* Tl<sub>5</sub>Cu<sub>14</sub>Se<sub>10</sub> (C2/m): r2SCAN meta-GGA occupied Se 4p band center relative to the Fermi level -3.69 eV
* CrZrTi<sub>2</sub>S<sub>6</sub> (R3): r2SCAN meta-GGA net spin moment 0.4 μB/atom
* YScIr<sub>2</sub>Ge<sub>4</sub> (Immm): r2SCAN meta-GGA absorption cross section per particle volume (C<sub>abs</sub>/V) for a small sphere immersed in water, 400 to 700 nm 12 μm²/μm³, absorption cross section per particle volume (C<sub>abs</sub>/V) for a small sphere immersed in water, 700 to 1350 nm 7.2 μm²/μm³
* TlCuCdS<sub>2</sub> (P2/c): r2SCAN+rVV10 m<sub>e</sub>* (DOS) 0.62 m_0, electron effective density of states (Nc) at 300 K 1.2e+19 cm⁻³, gap to the next-higher conduction band 0.23 eV, m<sub>h</sub>* 1.2 m_0, effective hole mass for density of states calculations 2.0 m_0, effective density of states in the valence band at 300 K 7.1e+19 cm⁻³
* Mg<sub>2</sub>CdO<sub>2</sub>(SO<sub>4</sub>) (P-1): HSE06 hybrid DFT calculated smallest direct band-gap energy E<sub>g</sub>,dir 4.70 eV, calculated electronic band gap E<sub>g</sub> with SOC included 4.70 eV
* CuCoPdO<sub>4</sub> (Imma): r2SCAN+U m<sub>e</sub>* (DOS) 1.2 m_0, electron effective density of states (Nc) at 300 K 3.2e+19 cm⁻³, gap to the next-higher conduction band 0.11 eV, m<sub>h</sub>* 4.4 m_0, effective hole mass for density of states calculations 4.4 m_0, effective density of states in the valence band at 300 K 2.3e+20 cm⁻³
* MnFe<sub>3</sub>Ir<sub>12</sub> (P4/mmm): r2SCAN meta-GGA (remark: metallic, and in good metals electrons carry most of the heat) bulk modulus divided by modulus of rigidity 1.81, longitudinal sound velocity 5.24 km/s, shear wave velocity 2.96 km/s, Debye sound velocity v<sub>D</sub> 3.29 km/s, Debye characteristic temperature 408 K, lower limit of lattice thermal conductivity 1.1 W/m·K
* CaYAuTe<sub>2</sub>Se (Cmcm): r2SCAN+rVV10 distance to the convex hull 104 meV/atom, cohesive energy of the solid 4.41 eV atom⁻¹, density 6.80 g/cm³, DFT+SOC formation energy -1.387 eV atom⁻¹